Computed values

(110)-oriented Ti$_3$Fe$_2$Ga surface [P4/mmm], 8.2 Å thick by rMS-RPBEl (remark: doubtful: it includes the strain energy of another functional's geometry) → surface energy γ 2.09 J/m²
MoSnSe$_4$ [Pmmn] by PET-OMAD-S (machine-learned potential) (remark: doubtful: it includes the strain energy of another functional's geometry) → enthalpy of formation -0.27 eV/atom
Y$_3$PdZn$_3$Si$_2$ [P31m] by LDA → D(E) averaged from about 0.4 eV below to about 0.4 eV above E$_F$ 0.438 states/eV per atom
Y$_2$RuCoSi$_2$ [P$\bar{4}$m2], Co$_{\mathrm{Y}}^{0}$ center, calculated in a cell of 24 atoms by r2SCAN → D(E) averaged from about 0.4 eV below to about 0.4 eV above E$_F$ 0.507 states/eV per atom, spin polarisation near the Fermi level -2.30 %, total spin moment m$_s$ of the cell 2.052 Bohr magnetons, maximum atom-resolved spin moment 2.060 Bohr magnetons